rev-vdW-DF2//r2SCAN+rVV10 predicts that the etch step (*O)SiF3 + CH3F(g) → *OCH3 + SiF4(g) (CH3F breaking the last Si-O back bond; once the site has reacted with 1 HF) on α-quartz SiO2(0001) surface with 9.7 geminal OH groups per nm² (in-plane cell area of 1.44 nm²) (remark: not checked against measurements; a better way to the gas may need less; other bonds change too) has a desorption energy E_des of the volatile product of 0.22 eV.